Within DFT (r2SCAN), monoclinic Al₂In₄NSb₅ (Pm) is found to have a volume of 29 Å³/atom. GaAl5SbAs5 (Pmm2) (+3% shear strain between [100] and [010]) was studied in DFT (PBEsol), where its hole mass (harmonic mean over directions) equals 0.212 m_e, its energy relative to the unstrained cell equals 1.769 meV/atom and its shear stress equals 0.791 GPa. Within DFT (r2SCAN), tetragonal SnCdPb₂S₄ (I4/mmm) is found to have a formation energy of -0.6 eV/atom. ZrZnPbAl (Pmmm) (-0.8% biaxial strain in the (001) plane) was studied in optB86b-vdW, where its density of states within about 0.2 eV of the Fermi level equals 0.450 states/eV per atom. orthorhombic Sc₃CAs (Cmcm) was studied in PET-OMat-S (machine-learned potential), where its formation energy equals -0.9 eV/atom. Pt3Ni5 (P4/mmm) was studied in DFT (PBEsol), where its net magnetic moment equals 0.5 μB/atom. Within PBEsol+SOC, Ni5Cu (P4/mmm) is found to have a density of states within about 0.2 eV of the Fermi level of 1.545 states/eV per atom, a largest spin moment on one atom of 0.634 μB and a largest orbital moment on one atom, in size of 0.047 μB. Within WC, hematophanite (Fe₃Pb₄O₈Cl) is found to have a theoretical band gap of 0.0 eV. Sc2GeO4 (Fd-3m) (at 8 GPa) was studied in hybrid DFT (HSE06), where its volume equals 13 Å³/atom. ZnAuSb (P63mc) (-3% biaxial strain in the (0001) plane) was studied in hybrid DFT (HSE06), where its density of states within about 0.2 eV of the Fermi level equals 0.355 states/eV per atom. Within hybrid DFT (HSE06), BaAuSn3 (I4mm) (-1% biaxial strain in the (001) plane) is found to have a density of states within about 0.2 eV of the Fermi level of 0.201 states/eV per atom. tetragonal AlTi₂SmN (P4/mmm) was studied in PET-OMat-S (machine-learned potential), where its shear modulus (Hill average) equals 59.72 GPa, its Young's modulus (Hill average) equals 153.0 GPa, its elastic constant C11 equals 208.1 GPa, its elastic constant C12 equals 117.8 GPa, its elastic constant C13 equals 40.17 GPa and its elastic constant C33 equals 239.7 GPa.